Crystal	Space group	System	Theory	Result	experimental value
zinc monoxide	-	+2% biaxial strain in (0001), no Poisson relaxation	AM05	hole conductivity effective mass (directional harmonic mean) 0.415 m₀; E_strain 8.188 meV per atom; average in-plane stress (tensile positive) 5.872 GPa	unstrained ZnO (P63mc): hole mass = 0.59 m_e (overall value)
rhombohedral LiSbTe₂	No. 166	-	PBE	hole conductivity effective mass (directional harmonic mean) 0.618 m₀	-
zinc-blende ZnS	F-43m	+1.5% biaxial strain in the (001) plane	WC	hole conductivity effective mass (directional harmonic mean) 0.373 m₀	unstrained ZnS (zincblende, F-43m): hole mass = 0.59 m_e (300 K)
rutile SnO2	P42/mnm	at 4 GPa	PBE	hole conductivity effective mass (directional harmonic mean) 1.419 m₀	-